| Compound | Symmetry | Case | Method | Result |
|---|---|---|---|---|
| Sr₂Pd₂In₃ | C2/m | - | r2SCAN+D3(BJ)-ATM | cell volume per atom 24.8 Å³ per atom |
| Be4FeSi | F-43m | Re substituting for Fe, 25% Re | LDA | theoretical maximum bandgap in the neighbourhood of the Fermi energy 0.327 eV; theoretical E_LUMO − E_HOMO 0.000 eV |